First-principles data

[PET-OMat-S (machine-learned potential)] Al5P3As2 [R3m]: Hill-averaged shear modulus GH = 43.81 GPa, Hill Young's modulus EH = 110.2 GPa, stiffness matrix element C11 = 141.9 GPa, stiffness matrix element C12 = 46.63 GPa, stiffness matrix element C13 = 37.68 GPa, stiffness matrix element C33 = 152.1 GPa
[PET-MAD-S 1.6 (machine-learned potential)] CaSn2S3 [P-3m1, trigonal]: Hill-averaged shear modulus GH = 31.71 GPa, Hill Young's modulus EH = 80.66 GPa, stiffness matrix element C11 = 94.95 GPa, stiffness matrix element C12 = 32.33 GPa, stiffness matrix element C13 = 45.80 GPa, stiffness matrix element C33 = 94.12 GPa
[PET-OMat-S (machine-learned potential)] V2Ni4Al3Ga3 [I4/mmm, tetragonal]: Hill-averaged shear modulus GH = 59.57 GPa, Hill Young's modulus EH = 157.9 GPa, max. Γ phonon freq. (computed cell) = 322.2 cm⁻¹, ΔE_mix vs. P4/mmm VNi2Al3 and P4/mmm VNi2Ga3 = -3.987 meV atom⁻¹, VRH Poisson's ratio = 0.325, vL (polycrystal) = 5.833 km/s
[DFT-PBEsol] SrMgIn2 [Fm-3m, cubic]: Hill-averaged shear modulus GH = 13.53 GPa, Hill Young's modulus EH = 36.15 GPa, stiffness matrix element C11 = 55.02 GPa, stiffness matrix element C12 = 27.47 GPa, stiffness matrix element C44 = 13.38 GPa, VRH Poisson's ratio = 0.336
[GAM] Re2As3P5 [P1, triclinic]: Hill-averaged shear modulus GH = 97.54 GPa, Hill Young's modulus EH = 236.4 GPa, VRH Poisson's ratio = 0.212, vL (polycrystal) = 6.006 km/s, aggregate shear-wave velocity VS = 3.632 km/s, Debye temperature ΘD from the average sound velocity = 465.9 K
[MACE-MPA-0 (machine-learned potential)] KRbTl2O2 [Cm]: Hill-averaged shear modulus GH = 11.39 GPa, Hill Young's modulus EH = 28.86 GPa, VRH Poisson's ratio = 0.266, vL (polycrystal) = 2.424 km/s, aggregate shear-wave velocity VS = 1.368 km/s, Debye temperature ΘD from the average sound velocity = 153.5 K
[PET-OMat-S (machine-learned potential)] LaZnGa [Imm2, orthorhombic]: Hill-averaged shear modulus GH = 37.55 GPa, Hill Young's modulus EH = 90.79 GPa, VRH Poisson's ratio = 0.209, vL (polycrystal) = 3.920 km/s, aggregate shear-wave velocity VS = 2.378 km/s, Debye temperature ΘD from the average sound velocity = 275.7 K
[DFT-PBEsol] LaYW2N6 [Amm2]: Hill-averaged shear modulus GH = 65.97 GPa, Hill Young's modulus EH = 171.9 GPa, max. Γ phonon freq. (computed cell) = 949.9 cm⁻¹, ΔE_mix vs. Cmcm YWN3 and Cmcm LaWN3 = 16.89 meV atom⁻¹, VRH Poisson's ratio = 0.303, vL (polycrystal) = 5.409 km/s